Simulation summary

r²SCAN gives rhombohedral MgPt(BO₃)₂ (space group R3̄) a static dielectric constant ε0 of 7.6. r2SCAN+SOC predicts that KZn4P3 (space group R-3m) (remark: The undoped crystal's own electrons and holes change the coefficient by 10 μV/K or more up to 10¹⁸ per cm³ at 600 K and up to 10¹⁹ at 900 K, and the second set's often at heavier doping and lower temperature too. Those values, of which some even have their sign reversed, hang on the gap, and on giving electrons and holes the same relaxation time. r2SCAN usually makes a gap too narrow. HSE06 gives these bands a gap of 1.17 eV) has a 600 K conductivity-to-relaxation-time ratio (undoped) of 0.015 ×10¹⁸ per Ω m s and a 900 K conductivity-to-relaxation-time ratio (undoped) of 0.26 ×10¹⁸ per Ω m s. HSE06+SOC predicts that holes in In4Se3S (space group P63mc) has a 900 K Seebeck coefficient when doped to 1e+18 carriers per cubic centimeter of 582 μV/K, a 900 K Seebeck coefficient when doped to 1e+19 carriers per cubic centimeter of 384 μV/K, a 900 K Seebeck coefficient when doped to 1e+20 carriers per cubic centimeter of 190 μV/K and a 900 K Seebeck coefficient when doped to 1e+21 carriers per cubic centimeter of 42 μV/K. HSE06+SOC predicts that n-type conduction in ullmannite-type IrSbSe (space group P2₁3) has a 600 K Seebeck coefficient when doped to 1e+18 carriers per cubic centimeter of -758 μV/K, a 600 K Seebeck coefficient when doped to 1e+19 carriers per cubic centimeter of -560 μV/K, a 600 K Seebeck coefficient when doped to 1e+20 carriers per cubic centimeter of -363 μV/K and a 600 K Seebeck coefficient when doped to 1e+21 carriers per cubic centimeter of -178 μV/K.